* lone Mo adatom on the Zr-alloyed Ru(0001) surface, with Zr in 25% of top-layer sites: r2SCAN+rVV10 (remark: the added element's arrangement is assumed) distance to the nearest Ru atom (at its lowest site) 2.34 Å, height above the clean surface's outermost atom (at its lowest site) 1.31 Å, Bader charge (at its lowest site) 0.24 e, magnitude of its Hirshfeld spin moment (at its lowest site) 0.00 μB